w-AlN, complex formed by oxygen substituting for nitrogen and calcium substituting for aluminum, charge +1, spin 1/2, about C1 symmetry, nucleus: Ca with 4 N at 2.16 to 2.86 Å and 1 O at 2.20 Å, part of the defect, 2.22 Å from the atom with the most spin
functional: hybrid DFT (HSE06)
remark: the isotropic part lacks core polarization
smallest principal ⁴³Ca hyperfine interaction constant by absolute value: -17.2 MHz
⁴³Ca hyperfine tensor eigenvalue of intermediate absolute value: -17.3 MHz
largest-magnitude principal value of the ⁴³Ca hyperfine tensor: -39.0 MHz

MgSiO3 (amorphous), reaction Mg-O + NH3 → Mg-NH2 + H-O of one molecule with one Mg-O bond, attack at Mg in 5-fold O coordination, breaking a typical 2.09 Å bond to O, which has 1 Si and 3 Mg nearest neighbors and bond angles of 91°, 95° and 104° with that bond
functional: r²SCAN+rVV10
remark: not checked against measurements; a learned potential made the glass; other bonds change too; the search is unsure in glasses with a metal
encounter complex energy relative to the infinitely separated molecule and glass: 1.84 eV

α-quartz SiO2(0001) (9.7 geminal silanols per nm²) with 9.7 OH per nm² replaced by F, one impact of a neutral 50 eV Ar atom, normal incidence, aimed 0.1 Å from the highest Si atom, on a line passing 0.91 Å from an F 1.3 Å above the top and 0.10 Å from an Si at the top, slab at 0 K, depths below the host's highest atom, negative above it
functional: r²SCAN molecular dynamics
remark: one trajectory, not a mean
change in potential energy ΔU at t = 0.8 fs: -0.01 eV
change in potential energy ΔU at t = 5 fs: 0.12 eV
change in potential energy ΔU at t = 9.2 fs: 1.52 eV
change in potential energy ΔU at t = 13.4 fs: 8.34 eV
change in potential energy ΔU at t = 19 fs: 10.12 eV
change in potential energy ΔU at t = 24.9 fs: 14.89 eV

CoCp(CO)2 adsorbed on hydroxylated monoclinic HfO2(001), with 7.6 bridging OH per nm², associative (non-dissociative) adsorption at 0.95 nm⁻²
functional: r²SCAN+rVV10
remark: not checked against measurements
adsorption energy (negative if bound): -0.87 eV

sapphire (Al2O3), complex formed by nitrogen substituting for oxygen and gallium substituting for aluminum, charge state 0, total spin 1/2, approximate point group C1
functional: r²SCAN on HSE06 geometries
summed spin population Σρ(Al): 0.03 electrons
summed spin population Σρ(Ga): 0.00 electrons
summed spin population Σρ(N): 0.80 electrons
summed spin population Σρ(O): 0.18 electrons

reaction Mo((CH3)3CN)2(N(CH3)2)2* → Mo((CH3)3CN)(N(CH3)2)2* + (CH3)3CN* on Si-terminated tetragonal MoSi2(112) precovered with 4.8 H per nm², slab area 1.65 × 10⁻¹⁴ cm² per cell
functional: harmonic transition-state theory on RPBE//rev-vdW-DF2
remark: may be too fast, as any rise to the separated fragments isn't counted; the reactant is unbound in this method, so this means little
log10(k_1/s⁻¹), forward step, T = 200 °C: -7.9
log10(k_1/s⁻¹), forward step, T = 300 °C: -4.3
log10(k_1/s⁻¹), forward step, T = 400 °C: -1.8

baddeleyite (ZrO2), vanadium substituting for zirconium, charge -2, spin 3/2, about C1 symmetry, nucleus: V with 6 O at 2.05 to 2.30 Å, part of the defect and with the most spin
functional: DD-PBE0 on HSE06 geometries
remark: transition-metal guests' couplings missed their lab check; the orbital term is left out, and may be large
A_iso(⁵¹V): -142 MHz
b(⁵¹V) (A_∥ = a + 2b): 5.21 MHz

diamond cubic Si (Fd-3m), Ga on Si's site next to Sn on Si's site, in its lowest form at each charge
functional: hybrid DFT (HSE06)
remark: the pair may not be bound
acceptor ionization energy (−1/0): 0.22 eV
dε(0/-1)/dP, referenced to the VBM: -2 meV/GPa
∂(E_CBM − ε(0/-1))/∂P: -15 meV/GPa

a-InGaZnO (In:Ga:Zn = 1:4:1), Zn atom (bonded to 4 O; 3.64 Å from the defect) at an O vacancy (charge 0; the missing O was bonded to 2 Ga and 1 Zn; nearest metals Ga at 1.5 Å, Ga at 1.6 Å, Zn at 2.2 Å, Zn at 3.6 Å and Zn at 3.6 Å)
functional: HSE06 on r²SCAN geometries
remark: such values missed their lab check; a learned potential made the glass
⁶⁷Zn quadrupolar coupling constant C_Q: 42.1 MHz

amorphous In-Ga-Zn oxide (In:Ga:Zn = 1:3:6), Ga atom (neighbours O at 1.80, 1.83 and 1.84 Å; H at 1.74 Å; nearest metal Zn at 2.93 Å; 1.74 Å from the defect) at an O vacancy holding one H (charge 0; as H on metal; the missing O was bonded to 2 Ga and 2 Zn; nearest metals Zn at 2.0 Å, Zn at 2.1 Å, Ga at 2.1 Å, Ga at 2.3 Å and Zn at 3.1 Å)
functional: LAK on r²SCAN geometries
remark: a learned potential made the glass; this form is never the stable one in HSE06
spin-up minus spin-down s-electron count in the atomic PAW sphere: 0.003 electrons
spin-up minus spin-down p occupancy of the atom's PAW sphere: 0.009 electrons
net spin of d character in the atom's projector augmented-wave sphere: 0.002 electrons

(2×2) reconstruction of clean InAs(111)B, reaction AsH2C(CH3)3(g) → AsHC(CH3)3* + H* (dissociative adsorption) at two atoms of one trimer (bare As and bare As), slab model with a 1.92 nm² lateral cell
functional: RPBE//r²SCAN+rVV10
remark: r2SCAN+rVV10 missed its lab check on barriers
E_a from the adsorbed state: 1.72 eV
transition state energy with respect to the isolated reactants: 1.97 eV
E_a,rev: 1.29 eV
overall energy barrier (largest rise from any state to a later one): 1.97 eV

PtF2 adsorbed on Pt(111)
functional: detailed balance with unit sticking on optB88-vdW//rev-vdW-DF2
remark: the same calculation in rev-vdW-DF2 missed its lab check on binding energies
desorption rate constant at 200 °C, log10(k/s⁻¹): -12.3
desorption rate constant at 300 °C, log10(k/s⁻¹): -7.3
desorption rate constant at 400 °C, log10(k/s⁻¹): -3.8